First-principles data

Mg3TeSe2 [Cmc21] by DFT (LDA) -> electron effective mass m* 0.16 m_e
ordered Si1.5Ge0.5COS [P1] by DFT (LDA) (remark: doubtful) -> electron effective mass m* 0.56 m_e
ordered W0.5Mo0.5S2 [Cm], 2D sheet, 2 layers by PBE+D3(BJ) (remark: doubtful) -> electron effective mass m* 0.78 m_e
ordered Cd0.75Zn0.25S [Cm] by DFT-PBEsol -> electron effective mass m* 0.13 m_e
tetradymite-type Bi2Te2Se [R-3m], 2D sheet, 2 layers by vdW-DF2 -> electron effective mass m* 0.09 m_e
Li4SrN2 [I41/amd] by vdW-DF-cx -> electron effective mass m* 0.27 m_e
CdAl2S2O2 [Imma] by DFT (LDA) -> electron effective mass m* 0.26 m_e
BN [P-6m2], 2D sheet, 1 layer by GLLB-SC (remark: doubtful) -> electron effective mass m* 0.56 m_e
Ca4SnPbO8 [P2/m] by DFT-PBE -> electron effective mass m* 0.43 m_e
MgAs2O6 [C2/m] by DFT-PBEsol -> electron effective mass m* 0.42 m_e
CdMgZnO3 [P1] by DFT (r2SCAN) -> electron effective mass m* 0.24 m_e
Ti4NiPt3Si4 [P-43m] by DFT-PBE -> electron effective mass m* 1.38 m_e